Simulation summary

Calculations on Ag2BaZn4 (space group I4/mmm, no. 139) with r2SCAN meta-GGA yield an average Bader charge of Ba of 1.11 e, an average Bader charge of Ag of -0.31 e and an average Bader charge of Zn of -0.12 e. With r²SCAN+rVV10, we obtain for C2H6CdCl2N10 (space group P2_1/c, no. 14) an average Bader charge of Cd of 1.25 e, an average Bader charge of C of 1.66 e, an average Bader charge of N of -0.63 e, an average Bader charge of H of 0.51 e and an average Bader charge of Cl of -0.68 e. With r²SCAN+U, we obtain for CsI6In2Pu (space group P1, no. 1) an average Bader charge of Cs of 0.85 e, an average Bader charge of In of 0.66 e, an average Bader charge of Pu of 1.80 e and an average Bader charge of I of -0.66 e. Calculations on MnMoP (space group P-62m, no. 189) with r2SCAN meta-GGA yield an average Bader charge of Mo of 0.70 e, an average Bader charge of Mn of 0.49 e and an average Bader charge of P of -1.20 e. Calculations on Al2La2Y (space group Immm, no. 71) with r2SCAN meta-GGA yield an average Bader charge of La of 0.86 e, an average Bader charge of Y of 1.21 e and an average Bader charge of Al of -1.46 e. Calculations on Sc6Se5Zn (space group C2/m, no. 12) with r2SCAN meta-GGA yield an average Bader charge of Zn of -1.99 e, an average Bader charge of Sc of 1.58 e and an average Bader charge of Se of -1.50 e. Calculations on AsDyPt (space group P6_3/mmc, no. 194) with r2SCAN meta-GGA yield an average Bader charge of Dy of 1.77 e, an average Bader charge of Pt of -1.14 e and an average Bader charge of As of -0.63 e. With r2SCAN meta-GGA, we obtain for AlGa3Ni3Pt (space group R3, no. 146) an average Bader charge of Ni of -0.57 e, an average Bader charge of Pt of -1.43 e, an average Bader charge of Ga of 0.43 e and an average Bader charge of Al of 1.85 e. With r²SCAN+rVV10, we obtain for As3Br4PSr8 (space group R-3m, no. 166) an average Bader charge of Sr of 1.45 e, an average Bader charge of As of -2.01 e, an average Bader charge of P of -2.05 e and an average Bader charge of Br of -0.89 e. Calculations on C10H9F3N2O (space group P2_1, no. 4) with r²SCAN+rVV10 yield an average Bader charge of C of 0.32 e, an average Bader charge of H of 0.18 e, an average Bader charge of O of -1.18 e, an average Bader charge of N of -0.79 e and an average Bader charge of F of -0.68 e. With r²SCAN+U+rVV10, we obtain for Cl6CrKTl2 (space group P2_1/c, no. 14) an average Bader charge of K of 0.85 e, an average Bader charge of Tl of 0.77 e, an average Bader charge of Cr of 1.68 e and an average Bader charge of Cl of -0.68 e. Calculations on orthorhombic O5TiY2 with r2SCAN meta-GGA yield an average Bader charge of Y of 2.26 e, an average Bader charge of Ti of 2.28 e and an average Bader charge of O of -1.36 e. With r2SCAN meta-GGA, we obtain for Co4MnSn6 (space group Cm, no. 8) an average Bader charge of Mn of 0.71 e, an average Bader charge of Co of -0.48 e and an average Bader charge of Sn of 0.20 e. With r2SCAN meta-GGA, we obtain for B4Ca2Ir2Rh3 (space group Fmmm, no. 69) an average Bader charge of Ca of 1.43 e, an average Bader charge of Rh of -0.50 e, an average Bader charge of Ir of -0.58 e and an average Bader charge of B of -0.05 e. Calculations on AlSb3V12 (space group Pmmm, no. 47) with r2SCAN meta-GGA yield an average Bader charge of V of 0.35 e, an average Bader charge of Al of -0.06 e and an average Bader charge of Sb of -1.38 e. With r2SCAN meta-GGA, we obtain for CrNiPtRh (space group Pmmm, no. 47) an average Bader charge of Cr of 1.05 e, an average Bader charge of Ni of 0.15 e, an average Bader charge of Rh of -0.36 e and an average Bader charge of Pt of -0.85 e. With r²SCAN+rVV10, we obtain for Cs2KLuSb2 (space group Ibam) an average Bader charge of Cs of 0.70 e, an average Bader charge of K of 0.72 e, an average Bader charge of Lu of 1.59 e and an average Bader charge of Sb of -1.86 e. Calculations on LaPPd2 (space group Cmcm, no. 63) with r2SCAN meta-GGA yield an average Bader charge of La of 1.63 e, an average Bader charge of Pd of -0.53 e and an average Bader charge of P of -0.58 e. With r2SCAN meta-GGA, we obtain for CdS2O7 (cadmium disulfate) (space group P2_1/c, no. 14) an average Bader charge of Cd of 1.54 e, an average Bader charge of S of 4.02 e and an average Bader charge of O of -1.37 e. Calculations on GeSrZn (space group P6_3/mmc, no. 194) with r2SCAN meta-GGA yield an average Bader charge of Sr of 1.40 e, an average Bader charge of Zn of -0.13 e and an average Bader charge of Ge of -1.27 e. With r2SCAN meta-GGA, we obtain for Rh4Si4Zr3 (space group Immm, no. 71) an average Bader charge of Zr of 1.66 e, an average Bader charge of Rh of -1.08 e and an average Bader charge of Si of -0.16 e. With r2SCAN meta-GGA, we obtain for KN4ReTh (space group P2_1/m, no. 11) an average Bader charge of K of 0.85 e, an average Bader charge of Th of 2.54 e, an average Bader charge of Re of 2.20 e and an average Bader charge of N of -1.40 e. With r2SCAN meta-GGA, we obtain for Na2P2Rh (space group P4/mbm, no. 127) an average Bader charge of Na of 0.81 e, an average Bader charge of Rh of -0.41 e and an average Bader charge of P of -0.60 e. Calculations on Ce5Cu19P12 (space group P31m, no. 157) with r2SCAN meta-GGA yield an average Bader charge of Ce of 1.58 e, an average Bader charge of Cu of 0.21 e and an average Bader charge of P of -0.98 e. With r²SCAN+U, we obtain for BaLa2O5V (space group Immm, no. 71) an average Bader charge of Ba of 1.53 e, an average Bader charge of La of 2.00 e, an average Bader charge of V of 1.56 e and an average Bader charge of O of -1.42 e. With r2SCAN meta-GGA, we obtain for Hf2RhTa (space group P4/mmm, no. 123) an average Bader charge of Hf of 1.18 e, an average Bader charge of Ta of -0.75 e and an average Bader charge of Rh of -1.60 e. Calculations on AlNiS7Sm3 (space group P6_3, no. 173) with r2SCAN meta-GGA yield an average Bader charge of Sm of 1.98 e, an average Bader charge of Ni of 0.82 e, an average Bader charge of Al of 2.36 e and an average Bader charge of S of -1.30 e. Calculations on Ba2F12V3 (space group P-1, no. 2) with r²SCAN+U yield an average Bader charge of Ba of 1.77 e, an average Bader charge of V of 1.96 e and an average Bader charge of F of -0.79 e. With r2SCAN meta-GGA, we obtain for AuSc3N2 (space group P63/mmc) an average Bader charge of Au of -1.33 e, an average Bader charge of Sc of 1.74 e and an average Bader charge of N of -1.94 e. With r2SCAN meta-GGA, we obtain for Ru2Sc3Zn (space group P-3m1, no. 164) an average Bader charge of Sc of 1.48 e, an average Bader charge of Ru of -1.78 e and an average Bader charge of Zn of -0.87 e. Calculations on AgCa2Ge2 (space group P4/mbm, no. 127) with r2SCAN meta-GGA yield an average Bader charge of Ca of 1.36 e, an average Bader charge of Ag of -0.46 e and an average Bader charge of Ge of -1.13 e. With r²SCAN+rVV10, we obtain for Ba4NiRh2Zn (space group P-6m2, no. 187) an average Bader charge of Ba of 0.81 e, an average Bader charge of Ni of -0.55 e, an average Bader charge of Rh of -1.21 e and an average Bader charge of Zn of -0.24 e.